gaseous SiHFI, name: fluoroiodosilyl radical by ωB97M-V//ωB97X-D3(BJ) → adiabatic IP 7.65 eV
clean ruthenium (0001) surface, MoO2Cl2 adsorbed on a full inhibitor layer of (dimethylamino)trimethylsilane (bound by SiMe3(NMe2) → SiC5H14N* + ½ H2; 1.9 per nm²), less one molecule per cell,, 1.57 nm² periodic slab, gas held at 10 Pa by transition-state theory on rev-vdW-DF2//r2SCAN+rVV10 (remark: not checked against measurements; with estimated vibrations) → log10 of the equilibrium fractional coverage by the intact molecule at 400 °C, ignoring reactions 0.0
AlB2-type BaGa2 in P6/mmm, r2SCAN structure by r2SCAN with spin–orbit coupling → average Fermi velocity 4.54 ×10⁵ m/s
low-density amorphous InGaZnO₄ (5.24 g/cm³), O atom (bonded to 2 In and 1 Zn at 1.94 to 2.16 Å), defect-free, melt-quenched sample 4 by r²SCAN (remark: such values missed their lab check; a learned potential made the glass) → ¹⁷O quadrupole coupling C_Q (eQV_zz/h) 3.45 MHz, EFG tensor asymmetry 0.64
gas-phase dissociative electron attachment e⁻ + Zn(EtCp)2 → Zn(EtCp) + EtCp⁻ by B2GP-PLYP-D3(BJ)//ωB97X-D3(BJ) (remark: not checked against measurements) → thermodynamic threshold (T = 0 K) 0.88 eV
amorphous Al₂O₃ with 7.2×10¹⁴ F atoms/cm², reaction Al* + F* + Ga(NMe2)3(g) → Al(NMe2)* + GaF(NMe2)2(g) at a top Al atom (originally bonded to 2 O and 2 F), 1.11 nm² surface cell by HSE06-D3(BJ)//r2SCAN+rVV10 (remark: not checked against measurements; one patch of a glass that a learned potential made; the surface is metastable, as it has a lower form) → reaction energy for uptake of the ligand 0.19 eV
perovskite GdAlO3, stress-free, space group Pnma by r2SCAN+rVV10 (remark: not checked against measurements) → effective CN of Al atoms 6, largest aluminum shift from the ideal position 0.00 Å, largest oxygen shift from the ideal position 0.41 Å
dissociation of SiIOC(CH₃)(CHC(CH₃)(O))* into SiOC(CH₃)(CHC(CH₃)(O))* and I* on Si-terminated PtSi(011) (lattice parameters b < a < c) by r2SCAN+rVV10//rev-vdW-DF2 (remark: the same calculation in rev-vdW-DF2 missed its lab check) → reaction barrier measured from the adsorbed reactant 0.38 eV